{"formula": "NiAs-type PtSb", "case": "neutral boron interstitial (B_i), supercell size: 32 atoms, chemical potential limit: Sb-rich", "xc": "DFT-PBE", "defect formation energy [eV]": 2.43}
{"formula": "Li6MgCl8 Suzuki phase", "case": "neutral chlorine vacancy (VCl) (5-fold site), supercell size: 30 atoms, reference: pure elements", "xc": "MACE-MPA-0+D3(BJ) (machine-learned potential)", "defect formation energy [eV]": 3.59}
{"formula": "tetragonal ordered Sc0.8In0.2N", "sg": "I4/m, no. 87", "case": "neutral nitrogen vacancy (VN) (next to 1 In and 5 Sc), supercell size: 30 atoms, reference: pure elements", "xc": "BLYP", "remark": "doubtful: it includes the strain energy of another functional's geometry", "defect formation energy [eV]": 3.34}
{"formula": "cubic NaBaCeAsO6", "sg": "F-43m, no. 216", "case": "neutral sodium antisite on the cerium site (NaCe), supercell size: 40 atoms, reference: pure elements", "xc": "DFT-PBE", "remark": "doubtful: it includes the strain energy of another functional's geometry", "defect formation energy [eV]": 9.13}
{"formula": "1T-PtSe2", "sg": "P-3m1", "case": "neutral Pt vacancy, under +1.5% of biaxial strain in the (0001) plane, 27-atom cell, Pt-rich", "xc": "PET-OMAD-S (machine-learned potential)", "remark": "doubtful: it includes the strain energy of another functional's geometry", "defect formation energy [eV]": 2.03}
{"formula": "trigonal In2GaP3", "sg": "P3m1, no. 156", "case": "neutral indium vacancy (VIn) (site 1 of 2), supercell size: 24 atoms, reference: pure elements", "xc": "PET-OMat-S+D3(BJ) (machine-learned potential)", "defect formation energy [eV]": 4.04}
{"formula": "tetragonal ordered Hf0.75Zr0.25O2", "sg": "I-42m, no. 121", "case": "neutral hafnium vacancy (VHf) (site 1 of 2), supercell size: 24 atoms, reference: pure elements", "xc": "DFT-PBE", "defect formation energy [eV]": 13.79}
{"formula": "L10 NiFe", "sg": "P4/mmm", "case": "neutral B interstitial, 32-atom cell, Fe-rich", "xc": "r2SCAN+rVV10", "remark": "doubtful: it includes the strain energy of another functional's geometry", "defect formation energy [eV]": 1.05}
{"formula": "antifluorite sodium sulphide", "sg": "Fm-3m, no. 225", "case": "neutral sulfur vacancy (VS), supercell size: 48 atoms, chemical potential limit: Na-rich", "xc": "PET-OMat-S (machine-learned potential)", "defect formation energy [eV]": 0.78}
{"formula": "trigonal GaAl5P6", "sg": "P3m1, no. 156", "case": "neutral aluminum vacancy (VAl) (site 5 of 5), supercell size: 36 atoms, reference: pure elements", "xc": "DFT-PBEsol", "defect formation energy [eV]": 5.02}
{"formula": "rhombohedral lanthanum gallate", "sg": "R-3c, no. 167", "case": "neutral lanthanum vacancy (VLa), supercell size: 30 atoms, reference: pure elements", "xc": "MACE-MPA-0 (machine-learned potential)", "defect formation energy [eV]": 11.43}
{"formula": "TaNbC", "sg": "P3m1", "case": "neutral Ta vacancy, 27-atom cell, from the pure elements", "xc": "PET-OMat-S (machine-learned potential)", "defect formation energy [eV]": 4.33}
{"formula": "Hf2GeSiO8", "sg": "I-4", "case": "neutral Hf vacancy (site 2 of 2), 24-atom cell, from the pure elements", "xc": "DFT-PBE", "defect formation energy [eV]": 17.28}
{"formula": "tetragonal Hf3Ge2", "sg": "P4/mbm, no. 127", "case": "neutral germanium vacancy (VGe), supercell size: 40 atoms, chemical potential limit: Ge-rich", "xc": "DFT-PBEsol", "defect formation energy [eV]": 3.46}
{"formula": "tetragonal BaPtSi3", "sg": "I4mm, no. 107", "case": "neutral platinum interstitial (Pt_i), supercell size: 25 atoms, reference: pure elements", "xc": "PET-OMat-S (machine-learned potential)", "defect formation energy [eV]": 0.92}
{"formula": "triclinic Zr3CN2", "sg": "P-1, no. 2", "case": "neutral nitrogen vacancy (VN) (site 3 of 3), supercell size: 24 atoms, reference: pure elements", "xc": "DFT-r2SCAN", "remark": "doubtful: it includes the strain energy of another functional's geometry", "defect formation energy [eV]": 3.74}
{"formula": "1T-platinum ditelluride", "case": "neutral tellurium antisite on the platinum site (TePt), supercell size: 27 atoms, chemical potential limit: Te-rich", "xc": "DFT-PBEsol", "remark": "doubtful", "defect formation energy [eV]": 0.83}
{"formula": "monoclinic Nb2Mo4IrPt", "sg": "Pm, no. 6", "case": "neutral molybdenum antisite on the niobium site (MoNb) (site 2 of 2), supercell size: 32 atoms, reference: pure elements", "xc": "SevenNet-l3i5 (machine-learned potential)", "defect formation energy [eV]": 0.65}
{"formula": "MgZn2O3", "sg": "P21", "case": "neutral Mg vacancy, 24-atom cell, from the pure elements", "xc": "MACE-MPA-0+D3(BJ) (machine-learned potential)", "defect formation energy [eV]": 7.60}
{"formula": "tetragonal Ca2Al3As3", "sg": "P4mm, no. 99", "case": "neutral calcium vacancy (VCa) (next to 8 Al and 4 As), supercell size: 32 atoms, reference: pure elements", "xc": "DFT-r2SCAN", "defect formation energy [eV]": 1.41}
{"formula": "PdAu", "sg": "R-3m", "case": "neutral Au vacancy, under +0.8% of biaxial strain in the (0001) plane ({111} on the underlying cubic axes), 32-atom cell, Au-rich", "xc": "SevenNet-l3i5 (machine-learned potential)", "defect formation energy [eV]": 0.74}
{"formula": "tetragonal silicon dioxide", "sg": "I-4m2, no. 119", "case": "neutral oxygen vacancy (VO) (site 1 of 3), supercell size: 30 atoms, chemical potential limit: O-rich", "xc": "SevenNet-0+D3(BJ) (machine-learned potential)", "defect formation energy [eV]": 5.79}
{"formula": "orthorhombic RbTlTe", "sg": "Pnma, no. 62", "case": "neutral thallium interstitial (Tl_i), supercell size: 24 atoms, reference: pure elements", "xc": "PET-MAD-S 1.6 (machine-learned potential)", "defect formation energy [eV]": 1.07}
{"formula": "antifluorite magnesium stannide", "sg": "Fm-3m, no. 225", "case": "neutral magnesium interstitial (Mg_i), supercell size: 24 atoms, chemical potential limit: Sn-rich", "xc": "DFT-PBE", "remark": "doubtful", "defect formation energy [eV]": 0.96}
{"formula": "monoclinic BeCd4Zn3Te8", "sg": "Pm, no. 6", "case": "neutral zinc antisite on the cadmium site (ZnCd) (site 2 of 4), supercell size: 32 atoms, reference: pure elements", "xc": "DFT (LDA)", "defect formation energy [eV]": -0.12}
{"formula": "monoclinic GeSiCSn", "sg": "Pm, no. 6", "case": "neutral silicon interstitial (Si_i), supercell size: 24 atoms, reference: pure elements", "xc": "DFT-r2SCAN", "defect formation energy [eV]": 4.41}
{"formula": "monoclinic PbCd4S5", "sg": "C2/m, no. 12", "case": "neutral sulfur vacancy (VS) (next to 4 Cd and 2 Pb), supercell size: 30 atoms, reference: pure elements", "xc": "PET-MAD-S 1.6 (machine-learned potential)", "defect formation energy [eV]": 2.55}
{"formula": "gallium(II) selenide", "case": "neutral gallium vacancy (VGa) in a sheet, supercell size: 36 atoms, chemical potential limit: Se-rich", "xc": "PBEsol+D3", "remark": "doubtful", "defect formation energy [eV]": 1.69}
{"formula": "trigonal Tl4GeSnF12", "sg": "P-3m1, no. 164", "case": "neutral copper interstitial (Cu_i), supercell size: 36 atoms, reference: pure elements", "xc": "DFT-PBE", "remark": "doubtful: it includes the strain energy of another functional's geometry", "defect formation energy [eV]": 4.10}
{"formula": "2H-Si0.5Ge0.5", "case": "neutral argon interstitial (Ar_i), supercell size: 36 atoms, chemical potential limit: Si-rich", "xc": "DFT (LDA)", "remark": "doubtful: it includes the strain energy of another functional's geometry", "defect formation energy [eV]": 3.45}
{"formula": "tetragonal copper(II) oxide", "sg": "P42/mmc, no. 131", "case": "neutral oxygen vacancy (VO), supercell size: 32 atoms, chemical potential limit: O-rich", "xc": "DFT-r2SCAN", "defect formation energy [eV]": 2.22}
{"formula": "triclinic ordered Sb2Se0.5Te2.5", "sg": "P-1, no. 2", "case": "neutral tellurium vacancy (VTe) (site 1 of 3), supercell size: 30 atoms, reference: pure elements", "xc": "r2SCAN+D3(BJ)", "defect formation energy [eV]": 1.50}